β-MoB (Cmcm) (+1.6% biaxial strain in the (001) plane, other dimensions held) was studied in MACE-MPA-0 (machine-learned potential), where its min. optical phonon freq. at Γ (imag. as negative) equals 144.0 cm-1.
Within r2SCAN, GaIn3As3Sb (#6) (under uniaxial strain of +1.5% in the [001] direction) is found to have an average volume per atom of 29 A^3/atom.
Ga2In5Sb3As4 (#160) was studied in PET-OMAD-S (machine-learned potential), where its formation energy from the elements equals -0.1 eV per atom.
ZrSi4C5 (#82) was studied in PBEsol (remark: without LO-TO splitting), where its highest optical phonon frequency at Γ equals 798 cm-1.
Ni2TaSi2 (#139) was studied in mBEEF, where its formation energy from the elements equals -0.5 eV per atom.
Sn4S5 (I4/m) was studied in optB88-vdW, where its formation energy from the elements equals -0.5 eV per atom.
cubic perovskite SrSiO3 was studied in HSE06+BSE, where its refractive index n at 589 nm with electron-hole interaction equals 1.951. When SrSiO3 (monoclinic) is measured, the refractive index is 1.599 (at 589 nm, smaller of two listed indices).
Ti6CO2 (#162) was studied in r2SCAN (remark: doubtful), where its phonon-limited in-plane resistivity ρab at 300 K equals 127.7 μΩ-cm, its phonon-limited resistivity along the c axis at 300 K equals 121.4 μΩ-cm, its e-ph coupling constant equals 0.995 and its electron MFP at 300 K equals 1.329 nm.
TiPd2 (Fmmm) was studied in r2SCAN, where its cell length a equals 4.587 Å, its cell parameter along the b axis equals 4.591 Å, its c-axis length equals 8.676 Å, its mass density equals 9.478 g/cm^3, its average nearest-neighbor distance equals 2.668 Å and its mean Ti–neighbor distance (10 nearest neighbors) equals 2.730 Å.
POBr (P4/nmm) was studied in r2SCAN, where its average electron effective mass equals 0.20 m_0.
Mn5Mo (C2/m) was studied in r2SCAN+rVV10 (remark: doubtful), where its formation energy from the elements equals 0.2 eV per atom.
Within PBEsol+D3(BJ), In2CuAg3 (#6) is found to have an electronic DOS in a window of about ±0.2 eV centered on the Fermi energy of 0.270 states/eV per atom.